DFT results

formula, theory, remark, reaction free energy at 500 K and 1 bar [kJ mol⁻¹], reaction free energy at 700 K and 1 bar [kJ mol⁻¹]
the gas-phase reaction AlMeCl2(SMe2) → AlMeCl2 + Me2S, ωB97M-V//PBE0-D3(BJ), this method missed its lab check, 17, -16